MgFeF4 (space group C2/c, No. 15) by PBEsol -> shear modulus (Hill average) 26.98 GPa, Young's modulus (Hill average) 73.48 GPa, largest spin moment on one atom 3.495 μB, Poisson's ratio (Hill average) 0.362, longitudinal speed of sound in a polycrystal 5.670 km/s, transverse speed of sound in a polycrystal 2.640 km/s
Li2BaGeO4 (space group I-42m, No. 121) by SevenNet-0 (machine-learned potential) -> shear modulus (Hill average) 33.06 GPa, Young's modulus (Hill average) 86.03 GPa, elastic constant C11 121.4 GPa, elastic constant C12 59.92 GPa, elastic constant C13 47.62 GPa, elastic constant C33 101.0 GPa
Ca2CdI6 (space group P-31m, No. 162) by MACE-MPA-0+D3(BJ) (machine-learned potential) -> shear modulus (Hill average) 5.86 GPa, Young's modulus (Hill average) 15.22 GPa, elastic constant C11 32.66 GPa, elastic constant C12 11.34 GPa, elastic constant C13 6.44 GPa, elastic constant C33 13.19 GPa
Co3Cu4Al (space group P3m1, No. 156) by PET-OMat-S (machine-learned potential) -> shear modulus (Hill average) 58.86 GPa, Young's modulus (Hill average) 156.1 GPa, elastic constant C11 232.7 GPa, elastic constant C12 126.4 GPa, elastic constant C13 90.84 GPa, elastic constant C33 266.4 GPa
CoNi2Au3Sn6 (space group C2/m, No. 12) by SevenNet-0 (machine-learned potential) -> shear modulus (Hill average) 24.55 GPa, Young's modulus (Hill average) 67.74 GPa, Poisson's ratio (Hill average) 0.380
SrAu2Ag2 (space group I4/mmm, No. 139) by SevenNet-l3i5 (machine-learned potential) -> shear modulus (Hill average) 17.03 GPa, Young's modulus (Hill average) 47.13 GPa, elastic constant C11 73.85 GPa, elastic constant C12 60.04 GPa, elastic constant C13 59.43 GPa, elastic constant C33 116.8 GPa
CaCu4SbAs (space group Cmmm, No. 65) by PET-OMat-S (machine-learned potential) -> shear modulus (Hill average) 23.57 GPa, Young's modulus (Hill average) 64.56 GPa, highest zone-centre vibration of the computed cell 220.3 cm⁻¹, energy of mixing from CaCu4Sb2 and CaCu4As2 in the P42/mnm structure 10.49 meV/atom, Poisson's ratio (Hill average) 0.370, longitudinal speed of sound in a polycrystal 4.098 km/s
Cs2InBr2Cl3 (space group Fmm2) by PBEsol -> shear modulus (Hill average) 3.46 GPa, Young's modulus (Hill average) 9.24 GPa, highest zone-centre vibration of the computed cell 304.1 cm⁻¹, energy of mixing from Cs2InCl5 and Cs2InBr5 in the I4mm structure 3.267 meV/atom, Poisson's ratio (Hill average) 0.334, longitudinal speed of sound in a polycrystal 1.965 km/s
LuSc5IrO12 (space group P1, No. 1) by r²SCAN -> shear modulus (Hill average) 78.31 GPa, Young's modulus (Hill average) 204.4 GPa, largest spin moment on one atom 1.347 μB, energy of mixing from Sc6IrO12 and Lu6IrO12 in the R-3 structure 3.028 meV/atom, Poisson's ratio (Hill average) 0.305, longitudinal speed of sound in a polycrystal 6.862 km/s
Ba5S4Te (space group Immm, No. 71) by MACE-MPA-0 (machine-learned potential) -> shear modulus (Hill average) 23.67 GPa, Young's modulus (Hill average) 59.47 GPa, highest zone-centre vibration of the computed cell 222.6 cm⁻¹, Poisson's ratio (Hill average) 0.256, longitudinal speed of sound in a polycrystal 4.065 km/s, transverse speed of sound in a polycrystal 2.327 km/s
Sc2AlN3 (space group C2/m, No. 12) by MACE-MPA-0 (machine-learned potential) -> shear modulus (Hill average) 141.6 GPa, Young's modulus (Hill average) 350.4 GPa, Poisson's ratio (Hill average) 0.237, longitudinal speed of sound in a polycrystal 9.911 km/s, transverse speed of sound in a polycrystal 5.820 km/s, elastic Debye temperature 876.7 K
Ba3SrCa2Pd3Ag3 (space group C2) by PET-OMat-S (machine-learned potential) -> shear modulus (Hill average) 13.98 GPa, Young's modulus (Hill average) 36.19 GPa, highest zone-centre vibration of the computed cell 151.4 cm⁻¹, energy of mixing from BaSrPdAg and BaCaPdAg in the Amm2 structure 1.101 meV/atom, Poisson's ratio (Hill average) 0.294, longitudinal speed of sound in a polycrystal 2.949 km/s
Sr2MgZn (space group P4/mmm, No. 123) by MACE-MPA-0 (machine-learned potential) -> shear modulus (Hill average) 16.93 GPa, Young's modulus (Hill average) 41.34 GPa, elastic constant C11 41.98 GPa, elastic constant C12 13.03 GPa, elastic constant C13 18.08 GPa, elastic constant C33 40.00 GPa
Y4GaScN6 (space group C2/m, No. 12) by PET-MAD-S 1.6 (machine-learned potential) -> shear modulus (Hill average) 88.58 GPa, Young's modulus (Hill average) 224.2 GPa, highest zone-centre vibration of the computed cell 595.0 cm⁻¹, Poisson's ratio (Hill average) 0.266, longitudinal speed of sound in a polycrystal 6.973 km/s, transverse speed of sound in a polycrystal 3.939 km/s
Ti4NiAg (space group P4/mmm, No. 123) by MACE-MPA-0 (machine-learned potential) -> shear modulus (Hill average) 52.21 GPa, Young's modulus (Hill average) 138.7 GPa, elastic constant C11 211.1 GPa, elastic constant C12 77.47 GPa, elastic constant C13 113.8 GPa, elastic constant C33 179.7 GPa
Pd5Al2 (space group C2/c, No. 15) by PET-MAD-S 1.6 (machine-learned potential) -> shear modulus (Hill average) 28.56 GPa, Young's modulus (Hill average) 80.22 GPa, Poisson's ratio (Hill average) 0.405, longitudinal speed of sound in a polycrystal 4.333 km/s, transverse speed of sound in a polycrystal 1.736 km/s, elastic Debye temperature 239.1 K
BaCa2PSb (space group P4mm) by HSE06 -> shear modulus (Hill average) 11.89 GPa, Young's modulus (Hill average) 31.22 GPa, elastic constant C11 61.45 GPa, elastic constant C12 11.91 GPa, elastic constant C13 22.29 GPa, elastic constant C33 27.86 GPa
YCuHf2N4 (space group Cmcm, No. 63) by HSE06 -> shear modulus (Hill average) 131.1 GPa, Young's modulus (Hill average) 325.3 GPa, Poisson's ratio (Hill average) 0.241, longitudinal speed of sound in a polycrystal 6.267 km/s, transverse speed of sound in a polycrystal 3.661 km/s, elastic Debye temperature 528.0 K
Ti6Fe2CoIr3 (space group I4mm) by PET-OMat-S (machine-learned potential) -> shear modulus (Hill average) 46.27 GPa, Young's modulus (Hill average) 127.8 GPa, highest zone-centre vibration of the computed cell 284.6 cm⁻¹, energy of mixing from Ti3FeIr2 and Ti3FeCo2 in the P4/mmm structure -2.663 meV/atom, Poisson's ratio (Hill average) 0.381, longitudinal speed of sound in a polycrystal 4.876 km/s
YbAuIn2 (space group Cmcm, No. 63) by PBEsol -> shear modulus (Hill average) 34.40 GPa, Young's modulus (Hill average) 89.05 GPa, Poisson's ratio (Hill average) 0.294, longitudinal speed of sound in a polycrystal 3.275 km/s, transverse speed of sound in a polycrystal 1.767 km/s, elastic Debye temperature 207.7 K
Co2Rh3NiAl6 (space group Immm, No. 71) by PET-OMat-S (machine-learned potential) -> shear modulus (Hill average) 55.90 GPa, Young's modulus (Hill average) 151.7 GPa, highest zone-centre vibration of the computed cell 357.3 cm⁻¹, energy of mixing from Rh5NiAl6 and Co5NiAl6 in the Immm structure 18.83 meV/atom, Poisson's ratio (Hill average) 0.357, longitudinal speed of sound in a polycrystal 5.978 km/s
SrZn2Al2 (space group I4/mmm, No. 139) by PET-OMAD-S (machine-learned potential) -> shear modulus (Hill average) 36.02 GPa, Young's modulus (Hill average) 89.69 GPa, elastic constant C11 101.4 GPa, elastic constant C12 25.16 GPa, elastic constant C13 47.51 GPa, elastic constant C33 85.01 GPa
FeCoNi3 (space group I4mm, No. 107) by PET-OMat-S (machine-learned potential) -> shear modulus (Hill average) 75.83 GPa, Young's modulus (Hill average) 199.2 GPa, elastic constant C11 328.6 GPa, elastic constant C12 67.60 GPa, elastic constant C13 139.2 GPa, elastic constant C33 254.9 GPa
Rb2SrSn2S4 (space group C2/m) by PET-OMAD-S (machine-learned potential) -> shear modulus (Hill average) 10.59 GPa, Young's modulus (Hill average) 27.57 GPa, highest zone-centre vibration of the computed cell 292.3 cm⁻¹, Poisson's ratio (Hill average) 0.301, longitudinal speed of sound in a polycrystal 3.088 km/s, transverse speed of sound in a polycrystal 1.646 km/s
HfTa2Ge2 (space group P4/mbm, No. 127) by MACE-MPA-0 (machine-learned potential) -> shear modulus (Hill average) 83.46 GPa, Young's modulus (Hill average) 217.0 GPa, elastic constant C11 275.8 GPa, elastic constant C12 113.6 GPa, elastic constant C13 144.6 GPa, elastic constant C33 273.8 GPa
Sc5GeS4 (space group I4/m, No. 87) by PET-OMat-S (machine-learned potential) -> shear modulus (Hill average) 53.56 GPa, Young's modulus (Hill average) 135.0 GPa, elastic constant C11 191.3 GPa, elastic constant C12 53.77 GPa, elastic constant C13 35.49 GPa, elastic constant C33 214.5 GPa
Pt4NiCu5 (space group C2/m, No. 12) by SevenNet-l3i5 (machine-learned potential) -> shear modulus (Hill average) 54.27 GPa, Young's modulus (Hill average) 147.4 GPa, Poisson's ratio (Hill average) 0.358, longitudinal speed of sound in a polycrystal 4.124 km/s, transverse speed of sound in a polycrystal 1.938 km/s, elastic Debye temperature 274.1 K
K4LiAg3Se4 (space group I-42m, No. 121) by PET-MAD-S 1.6 (machine-learned potential) -> shear modulus (Hill average) 14.33 GPa, Young's modulus (Hill average) 36.69 GPa, highest zone-centre vibration of the computed cell 275.1 cm⁻¹, energy of mixing from KAgSe and KLiSe in the P4/nmm structure 4.434 meV/atom, Poisson's ratio (Hill average) 0.280, longitudinal speed of sound in a polycrystal 3.308 km/s
V2W5 (space group C2/m, No. 12) by MACE-MPA-0 (machine-learned potential) -> shear modulus (Hill average) 112.9 GPa, Young's modulus (Hill average) 303.3 GPa, Poisson's ratio (Hill average) 0.343, longitudinal speed of sound in a polycrystal 5.481 km/s, transverse speed of sound in a polycrystal 2.680 km/s, elastic Debye temperature 360.2 K
Mn4GeS8 (space group F-43m, No. 216) by SevenNet-0 (machine-learned potential) -> shear modulus (Hill average) 23.56 GPa, Young's modulus (Hill average) 61.14 GPa, elastic constant C11 75.54 GPa, elastic constant C12 37.73 GPa, elastic constant C44 27.29 GPa, Poisson's ratio (Hill average) 0.298
Y6Zn3SiGe2 (space group C2/m, No. 12) by PET-OMat-S (machine-learned potential) -> shear modulus (Hill average) 28.03 GPa, Young's modulus (Hill average) 73.86 GPa, highest zone-centre vibration of the computed cell 253.8 cm⁻¹, energy of mixing from Y2ZnSi and Y2ZnGe in the P4/mmm structure 0.625 meV/atom, Poisson's ratio (Hill average) 0.318, longitudinal speed of sound in a polycrystal 4.330 km/s
BaMgAsH (space group P3m1, No. 156) by SevenNet-0 (machine-learned potential) -> shear modulus (Hill average) 18.84 GPa, Young's modulus (Hill average) 47.90 GPa, elastic constant C11 82.05 GPa, elastic constant C12 38.45 GPa, elastic constant C13 18.22 GPa, elastic constant C33 36.26 GPa